- CaMgSn2Se4 in P2/m, monoclinic: HSE06 calculated least direct gap 0.85 eV, calculated band gap with spin-orbit coupling 0.76 eV, calculated least direct gap with spin-orbit coupling 0.81 eV
- Fr2LiEuCl6 in Fm-3m, cubic: HSE06 calculated least direct gap 2.36 eV
- (Br5)(AsF6) in C2/c, monoclinic: HSE06 calculated least direct gap 2.72 eV, calculated band gap with spin-orbit coupling 2.67 eV
- MnIn(BO3)2 in P-1, triclinic: GW (G₀W₀@r2SCAN) calculated least direct gap 3.04 eV, calculated band gap with spin-orbit coupling 3.00 eV, quasiparticle weight at valence top 0.72, quasiparticle weight at conduction bottom 0.72
- Cu2HgSiSeS3 in Cm: HSE06 calculated least direct gap 1.39 eV, calculated band gap with spin-orbit coupling 1.39 eV, calculated least direct gap with spin-orbit coupling 1.39 eV
- Na2NbPN4 in I-4, tetragonal: HSE06 calculated least direct gap 4.00 eV, calculated band gap with spin-orbit coupling 3.57 eV
- Cs2NaNpCl6 in I4/m: HSE06 calculated least direct gap 3.76 eV
- NaAlMo2O8 in C2/c, monoclinic: HSE06 calculated least direct gap 5.43 eV, calculated band gap with spin-orbit coupling 5.32 eV [experiment: optical gap = 4.5 eV (monoclinic, ceramic, diffuse reflectance)]
- ThAl4C4 in I4/m, tetragonal: HSE06 calculated least direct gap 0.83 eV, calculated band gap with spin-orbit coupling 0.36 eV, calculated least direct gap with spin-orbit coupling 0.83 eV
- SrCr2SnO6 in R3, rhombohedral: r2SCAN+U calculated least direct gap 2.67 eV, calculated band gap with spin-orbit coupling 2.35 eV
- Ba2HfZrN4 in P4mm, tetragonal: HSE06 calculated least direct gap 2.18 eV, calculated band gap with spin-orbit coupling 2.10 eV, calculated least direct gap with spin-orbit coupling 2.10 eV
- Na5Ga3F14 in P21/c, monoclinic: r2SCAN calculated least direct gap 6.49 eV
- MgCo3P8O24 in C2, monoclinic: HSE06 calculated least direct gap 4.95 eV
- SrSeO4 in P21/c, monoclinic: GW (G₀W₀@r2SCAN) calculated least direct gap 7.42 eV, quasiparticle weight at valence top 0.79, quasiparticle weight at conduction bottom 0.84, calculated band gap with spin-orbit coupling 7.39 eV, calculated least direct gap with spin-orbit coupling 7.42 eV
- C12H13NO5 in P-1, triclinic: r2SCAN+rVV10 calculated least direct gap 3.03 eV
- KWCl6 in C2/c, monoclinic: HSE06 calculated least direct gap 1.39 eV